formula; symmetry; case; theory; shortest P–P distance [Å]
PSi₇; R3̄m; far pair; r2SCAN; 4.467